Calculated properties

Q: What does DFT (r2SCAN) give for an O atom (bonded to 2 Ga and 1 Zn; 3.56 Å from the defect) at an O vacancy (charge +2; the missing O was bonded to 1 Ga and 2 Zn; nearest metals Ga at 2.0 Å, Ga at 3.0 Å, Zn at 3.0 Å, Zn at 3.0 Å and Ga at 3.1 Å) in amorphous InGaZnO$_{4}$ cooled from the melt at 270 K/ps (remark: not checked against measurements; a learned potential made the glass; includes a lasting rearrangement of the glass; without the cell's charged background, about 0.2 eV higher per unit of positive charge; with the core hole its sign may differ)?
A: The ΔE$_{B}$(O 1s, initial state) with respect to the pristine-film O average is -0.02 eV and the initial-state O 1s core-level shift (CLS) from the same atom's binding energy in the pristine structure is -0.09 eV.